Calculated properties

PBEsol predicts that Na<sub>3</sub>Li<sub>2</sub>RuO<sub>4</sub> (space group C2) (remark: doubtful) has an electron effective mass of 3.51 mₑ.
LDA predicts that BaMgZnGa<sub>2</sub> (100) (space group I-4m2) (6.8 Å thick film) (remark: doubtful: it includes the strain energy of another functional's geometry) has a γ<sub>surf</sub> of 1.05 J m-2.
rev-vdW-DF2 predicts that Hf<sub>Sb</sub> in rhombohedral Sb (substitution level 1/54) (remark: doubtful) has a density of electronic states g(E) within roughly 0.4 eV on either side of the Fermi level of 0.279 states/eV per atom.
BEEF-vdW predicts that Ca<sub>4</sub>CuAg<sub>3</sub>Co<sub>2</sub>O<sub>4</sub>S<sub>4</sub> (space group C222) has a degree of spin polarisation around E<sub>F</sub> of -75.80 %.